Within r2SCAN+SOC, BaCaZn [P4/nmm] (remark: doubtful: it includes the strain energy of another functional's geometry) is found to have a formation energy per atom of -0.14 eV/atom. monoclinic Li<sub>5</sub>SbO<sub>5</sub> [C2/m, #12] was studied in N12, where its formation energy per atom equals -1.86 eV/atom. Within PBEsol, tetragonal Nb<sub>2</sub>La<sub>2</sub>O<sub>5</sub>S<sub>2</sub> [I4/mmm, #139] is found to have a formation energy per atom of -2.70 eV/atom. SrFeN2 [P21/c] was studied in PBEsol, where its formation energy per atom equals -0.62 eV/atom. Within r²SCAN, Zr2AuGe2 [P4/mbm] is found to have a formation energy per atom of -0.67 eV/atom. trigonal SnB<sub>2</sub>O<sub>3</sub>F<sub>2</sub> [P31m, #157] was studied in mBEEF (remark: doubtful: it includes the strain energy of another functional's geometry), where its formation energy per atom equals -2.52 eV/atom. monoclinic Hf<sub>5</sub>Te<sub>8</sub> [C2/m, #12] was studied in OFR2 (remark: doubtful: it includes the strain energy of another functional's geometry), where its formation energy per atom equals -0.87 eV/atom. TaMoRuRh5 [Amm2, no. 38] was studied in LDA (remark: doubtful: it includes the strain energy of another functional's geometry), where its formation energy per atom equals -0.39 eV/atom.